Q: What does r²SCAN+rVV10 give for Ca₈Bi₅Te [I4̄, #82]?
A: The G-modulus is 20.9 GPa, the Young's modulus is 53.3 GPa, the Poisson's ratio σ is 0.27, the ρ is 5.66 g/cm^3, the bulk modulus under hydrostatic loading is 39.4 GPa and the universal elastic anisotropy index is 0.35.

Task: estimate the DFT-r2SCAN result for ordered Ba₀.₂₅Sr₀.₃₇₅Ca₀.₃₇₅ [Pmmm, #47].
Answer: G-modulus 5.3 GPa, Young's modulus 14.0 GPa, Poisson's ratio σ 0.31, ρ 2.54 g/cm^3, bulk modulus under hydrostatic loading 12.5 GPa and universal elastic anisotropy index 4.2

Q: What does DFT-r2SCAN give for NbMnGaC [P-3m1]?
A: The G-modulus is 106 GPa, the Young's modulus is 261 GPa, the Poisson's ratio σ is 0.24, the ρ is 7.33 g/cm^3, the bulk modulus under hydrostatic loading is 164 GPa and the universal elastic anisotropy index is 0.15.

Q: What does DFT-r2SCAN give for Mg₂AgIn₈ [P4/mmm, #123]?
A: The G-modulus is 7.1 GPa, the Young's modulus is 20.3 GPa, the Poisson's ratio σ is 0.43, the ρ is 6.65 g/cm^3, the bulk modulus under hydrostatic loading is 46.4 GPa and the universal elastic anisotropy index is 1.2.

Q: What does r²SCAN+rVV10 give for ZrSeS [P3m1, #156]?
A: The G-modulus is 24.5 GPa, the Young's modulus is 59.9 GPa, the Poisson's ratio σ is 0.22, the ρ is 4.62 g/cm^3, the bulk modulus under hydrostatic loading is 28.9 GPa and the universal elastic anisotropy index is 4.2.

Q: What does DFT-r2SCAN give for Lu2CoB6 [Pbam]?
A: The G-modulus is 178 GPa, the Young's modulus is 409 GPa, the Poisson's ratio σ is 0.15, the ρ is 8.93 g/cm^3, the bulk modulus under hydrostatic loading is 192 GPa and the universal elastic anisotropy index is 0.17.

Q: What does DFT-r2SCAN give for Y2Mg3Ru2 [C2/m]?
A: The G-modulus is 24.1 GPa, the Young's modulus is 64.3 GPa, the Poisson's ratio σ is 0.33, the ρ is 4.92 g/cm^3, the bulk modulus under hydrostatic loading is 63.3 GPa and the universal elastic anisotropy index is 0.72.

Task: estimate the DFT-r2SCAN result for ZrTaFe [Imma, #74].
Answer: G-modulus 63.0 GPa, Young's modulus 166 GPa, Poisson's ratio σ 0.31, ρ 10.4 g/cm^3, bulk modulus under hydrostatic loading 147 GPa and universal elastic anisotropy index 0.37

Task: estimate the r²SCAN+rVV10 result for C20H32Cl9In3P4 [P1].
Answer: G-modulus 4.8 GPa, Young's modulus 12.5 GPa, Poisson's ratio σ 0.30, ρ 1.89 g/cm^3, bulk modulus under hydrostatic loading 10.0 GPa and universal elastic anisotropy index 0.53

Q: What does DFT-r2SCAN give for MgPt₂ [C2/m, #12]?
A: The G-modulus is 74.7 GPa, the Young's modulus is 197 GPa, the Poisson's ratio σ is 0.32, the ρ is 14.9 g/cm^3, the bulk modulus under hydrostatic loading is 178 GPa and the universal elastic anisotropy index is 0.57.

Q: What does DFT-r2SCAN give for Ni₂Au₃Zn₄ [C2/m, #12]?
A: The G-modulus is 37.5 GPa, the Young's modulus is 104 GPa, the Poisson's ratio σ is 0.38, the ρ is 12.7 g/cm^3, the bulk modulus under hydrostatic loading is 148 GPa and the universal elastic anisotropy index is 1.5.

Q: What does DFT-r2SCAN give for LaGdCu₂O₂S₂ [P4mm, #99]?
A: The G-modulus is 40.8 GPa, the Young's modulus is 107 GPa, the Poisson's ratio σ is 0.31, the ρ is 6.66 g/cm^3, the bulk modulus under hydrostatic loading is 92.0 GPa and the universal elastic anisotropy index is 0.60.